First-principles data

monoclinic CoNi3Ge2Si2 (space group Pm), +1% uniaxial strain along [001]; GGA-PBEsol; near-Fermi-level density of states (DOS, window half-width ≈ 0.2 eV) 0.300 states/eV per atom; strain energy 0.531 meV per atom; stress along the uniaxial loading direction (positive for tension) 1.326 GPa
monoclinic Co3NiSi8 (space group C2/m), +2% uniaxial strain along [100]; DFT-LDA; calculated bandgap 0.00 eV
alpha-Sn (space group Fd-3m); PBE+D3(BJ); near-Fermi-level density of states (DOS, window half-width ≈ 0.2 eV) 0.064 states/eV per atom
rhombohedral GeSi3C (space group R3m); MACE-MPA-0 (machine-learned potential); C44 38.74 GPa
rhombohedral CoTi2Al (space group R3m); EAM (force field) (remark: doubtful: it relaxed to a cell whose proportions differ from the given one's by over 8%); lowest zone-center optical phonon frequency (negative if imaginary) 77.17 cm-1
hexagonal Cs5NaSe3 (space group P-62m); HSE; calculated bandgap 1.95 eV
tetragonal Pb2AlTaO6 (space group P4/mmm), +0.5% biaxial strain in the (001) plane; GGA-PBEsol; calculated smallest direct gap 1.498 eV
monoclinic WMoTe4 (space group P21/m), +1.5% shear strain between [100] and [010]; optB88-vdW; near-Fermi-level density of states (DOS, window half-width ≈ 0.4 eV) 0.328 states/eV per atom
hexagonal HfLu (space group P-6m2); DFT-LDA; near-Fermi-level density of states (DOS, window half-width ≈ 0.2 eV) 1.291 states/eV per atom; average electron speed at the Fermi level 2.719 10⁵ m/s
trigonal Hf5NbN6 (space group P-3m1), +1% biaxial strain in the (0001) plane, other dimensions held; DFT-LDA; near-Fermi-level density of states (DOS, window half-width ≈ 0.4 eV) 0.310 states/eV per atom; strain energy 4.908 meV per atom; average of the two in-plane principal stresses (tension taken as positive) 6.750 GPa
SrCaF4 (space group R-3m), +3% biaxial strain in the (0001) plane; GGA-PBE; lowest zone-center optical phonon frequency (negative if imaginary) 111.5 cm-1
rhombohedral ZrSiC2 (space group R3m), on the lattice of NbSiC2; GGA-PBEsol; average nearest-neighbour interatomic distance 1.923 angstrom; average distance from the Zr site to its 4 nearest neighbors 2.100 angstrom
rhombohedral HgZnSeTe (space group R3m); DFT-LDA (remark: without LO-TO splitting); highest Γ-point phonon frequency 217 cm-1
rhombohedral Hf3V2N5 (space group R-3m), +3% biaxial strain in the (0001) plane, other dimensions held; DFT-LDA; calculated bandgap 0.00 eV
trigonal Mg2ZnO3 (space group P-3m1), +2% biaxial strain in the (0001) plane; DFT-LDA; calculated smallest direct gap 3.297 eV
orthorhombic Ni3Ag2CuSn2 (space group Pmm2); r²SCAN; lattice constant a 4.172 angstrom; lattice constant b 4.228 angstrom; lattice parameter c 6.701 angstrom; density ρ 9.734 g/cc; average nearest-neighbour interatomic distance 2.607 angstrom; min. Ag–1NN distance 2.703 angstrom